DFT results

[PBEsol+DMFT] Mn2AuS4 in Fd-3m, #227, Bi_Au defect, 1 in 4: largest lasting moment of a d shell in the paramagnet = 2.630 μB, largest instantaneous moment of a d shell = 2.983 μB
[PBEsol+DMFT] CoAl5(10-10) in P-3m1, #164, 7.3 Å film: largest lasting moment of a d shell in the paramagnet = 0.488 μB, largest instantaneous moment of a d shell = 1.428 μB, mass enhancement of the quasiparticles = 1.474
[PBEsol+DMFT] perovskite SmVO3(001), 5.4 Å film: largest lasting moment of a d shell in the paramagnet = 1.763 μB, largest instantaneous moment of a d shell = 2.088 μB
[PBEsol+DMFT] Ti6Co7 in R-3m: largest lasting moment of a d shell in the paramagnet = 0.300 μB, largest instantaneous moment of a d shell = 1.652 μB, mass enhancement of the quasiparticles = 1.409
[PBEsol+DMFT] Mn2Al in I4/mmm, #139: largest lasting moment of a d shell in the paramagnet = 0.337 μB, largest instantaneous moment of a d shell = 2.005 μB
[PBEsol+DMFT] α-Zn3V2O8, Ti_Zn defect (site 2 of 2), 1 in 6: largest lasting moment of a d shell in the paramagnet = 0.951 μB, largest instantaneous moment of a d shell = 1.601 μB
[PBEsol+DMFT] Fe5Si3 in Im-3m, Mn substituting for Fe (next to 8 Fe), 10% Mn: largest lasting moment of a d shell in the paramagnet = 2.528 μB, largest instantaneous moment of a d shell = 2.903 μB
[PBEsol+DMFT] CrSb3Se8 in R-3m, #166: largest lasting moment of a d shell in the paramagnet = 2.824 μB, largest instantaneous moment of a d shell = 3.150 μB
[PBEsol+DMFT] MnIr3 in I4/mmm, #139, B_i^{0} defect, 32-atom cell: largest lasting moment of a d shell in the paramagnet = 2.352 μB, largest instantaneous moment of a d shell = 2.933 μB
[PBEsol+DMFT] rutile VO2 in P42/mnm, #136, P_O defect, 1 in 16: largest lasting moment of a d shell in the paramagnet = 1.273 μB, largest instantaneous moment of a d shell = 1.806 μB
[PBEsol+DMFT] thortveitite-type Sc2Ge2O7 in C2/m, Cu substituting for Ge, 25% Cu: largest lasting moment of a d shell in the paramagnet = 0.536 μB, largest instantaneous moment of a d shell = 1.016 μB
[PBEsol+DMFT] MnCo3B2 in Fmm2, #42: largest lasting moment of a d shell in the paramagnet = 2.271 μB, largest instantaneous moment of a d shell = 2.811 μB
[PBEsol+DMFT] V2Pt9Ga in P4/mmm, #123, Ni_Pt defect (site 1 of 4), 11.1% Ni: largest lasting moment of a d shell in the paramagnet = 1.101 μB, largest instantaneous moment of a d shell = 2.095 μB
[PBEsol+DMFT] VRu2Si in P4/mmm, Ta substituting for V, 1 in 8: largest lasting moment of a d shell in the paramagnet = 0.670 μB, largest instantaneous moment of a d shell = 1.904 μB
[PBEsol+DMFT] NiAu(001) in P4/nmm, #129, 13.9 Å film: largest lasting moment of a d shell in the paramagnet = 0.414 μB, largest instantaneous moment of a d shell = 1.024 μB, mass enhancement of the quasiparticles = 2.627
[PBEsol+DMFT] Cu3FeSe4 in P-43m, #215: largest lasting moment of a d shell in the paramagnet = 2.341 μB, largest instantaneous moment of a d shell = 2.688 μB
[PBEsol+DMFT] NbCoAl in I4mm, #107, Ti_Nb defect, 1 in 9: largest lasting moment of a d shell in the paramagnet = 0.411 μB, largest instantaneous moment of a d shell = 1.747 μB
[PBEsol+DMFT] V2WMo2(10-11) in R-3m, #166, 3.6 Å film: largest lasting moment of a d shell in the paramagnet = 0.409 μB, largest instantaneous moment of a d shell = 1.895 μB, mass enhancement of the quasiparticles = 1.228
[PBEsol+DMFT] FePt5(10-10) in P-62m, #189, 12.4 Å film: largest lasting moment of a d shell in the paramagnet = 2.989 μB, largest instantaneous moment of a d shell = 3.114 μB
[PBEsol+DMFT] Hf10VSnSb4 in C2, W substituting for Hf (6-fold site), 1 in 20: largest lasting moment of a d shell in the paramagnet = 0.472 μB, largest instantaneous moment of a d shell = 1.947 μB
[PBEsol+DMFT] Ti2NiAs(010) in P21/m, #11, 3.6 Å film: largest lasting moment of a d shell in the paramagnet = 0.363 μB, largest instantaneous moment of a d shell = 1.677 μB, mass enhancement of the quasiparticles = 1.311
[PBEsol+DMFT] YMnAu4 in P4/mmm, #123: largest lasting moment of a d shell in the paramagnet = 3.904 μB, largest instantaneous moment of a d shell = 3.984 μB
[PBEsol+DMFT] FeBiO4 in Cmmm, #65, V_O^{0} defect (4-fold site), 24-atom cell: largest lasting moment of a d shell in the paramagnet = 4.662 μB, largest instantaneous moment of a d shell = 4.696 μB
[PBEsol+DMFT] LaScNi2Sn2 in P-3m1, As substituting for Sn, 25% As: largest lasting moment of a d shell in the paramagnet = 0.071 μB, largest instantaneous moment of a d shell = 0.988 μB
[PBEsol+DMFT] AuNiSb in F-43m, #216, V_Sb^{0} defect, 24-atom cell: largest lasting moment of a d shell in the paramagnet = 0.123 μB, largest instantaneous moment of a d shell = 0.974 μB
[PBEsol+DMFT] ReB2-type RuB2 in P63/mmc, (10-10) surface, 10.0 Å film: largest lasting moment of a d shell in the paramagnet = 0.157 μB, largest instantaneous moment of a d shell = 1.526 μB, mass enhancement of the quasiparticles = 1.140
[PBEsol+DMFT] CoPt2Ni in Pmm2, #25: largest lasting moment of a d shell in the paramagnet = 1.461 μB, largest instantaneous moment of a d shell = 1.868 μB, mass enhancement of the quasiparticles = 2.633
[PBEsol+DMFT] LiCu3MnS4 in P-43m, #215, Li_Mn^{0} defect, 36-atom cell: largest lasting moment of a d shell in the paramagnet = 2.292 μB, largest instantaneous moment of a d shell = 2.793 μB
[PBEsol+DMFT] CrHfCN in Cm, #8, vanadium on the chromium site, 1 in 8: largest lasting moment of a d shell in the paramagnet = 2.582 μB, largest instantaneous moment of a d shell = 2.938 μB
[PBEsol+DMFT] RuAl2 in I4/mmm, #139, Hg_Al defect, 25% Hg: largest lasting moment of a d shell in the paramagnet = 0.040 μB, largest instantaneous moment of a d shell = 1.374 μB
[PBEsol+DMFT] Ta2WMo(110) in P4/mmm, #123, 4.5 Å film: largest lasting moment of a d shell in the paramagnet = 0.183 μB, largest instantaneous moment of a d shell = 1.784 μB, mass enhancement of the quasiparticles = 1.052
[PBEsol+DMFT] L21 Co2FeAl: largest lasting moment of a d shell in the paramagnet = 2.546 μB, largest instantaneous moment of a d shell = 2.763 μB